DFT results

r2SCAN gives cubic NbVW2 (space group F-43m) a DOS(EF) (with SOC) of 0.84 per eV per atom and a binding energy per atom relative to free atoms (SOC included) of 6.59 eV/atom.
r2SCAN predicts that Hf2Cu2Zn (space group P4/mbm) has a DOS(EF) (with SOC) of 0.58 per eV per atom and a binding energy per atom relative to free atoms (SOC included) of 4.44 eV/atom.
r2SCAN+rVV10 gives monoclinic AcLaSe4Y2 (space group P2/m) a DOS(EF) (with SOC) of 0.45 per eV per atom.
r2SCAN predicts that MnCoIrGe (space group F-43m) has a DOS(EF) (with SOC) of 0.25 per eV per atom.
r2SCAN predicts that HfPd8Ga2 (space group C2/m) has a DOS(EF) (with SOC) of 0.43 per eV per atom.
r2SCAN gives orthorhombic IrSiYb (space group Pnma) a DOS(EF) (with SOC) of 2.13 per eV per atom.
r2SCAN predicts that TaRhGa (space group P63/mmc) has a DOS(EF) (with SOC) of 0.57 per eV per atom.
r2SCAN gives BaScAu (space group P4/nmm) a DOS(EF) (with SOC) of 1.16 per eV per atom.
r2SCAN gives orthorhombic Cd3La2Sn3 (space group Pmmm) a DOS(EF) (with SOC) of 0.49 per eV per atom.
r2SCAN predicts that monoclinic osmium digermanide (OsGe2) (space group C2/m) has a DOS(EF) (with SOC) of 0.07 per eV per atom.
r2SCAN gives monoclinic AgBa8Sn2 (space group C2/m) a DOS(EF) (with SOC) of 0.36 per eV per atom.
r2SCAN gives tetragonal AlIr2Mn2Ti2Zn (space group P-4m2) a DOS(EF) (with SOC) of 0.68 per eV per atom and a binding energy per atom relative to free atoms (SOC included) of 4.82 eV/atom.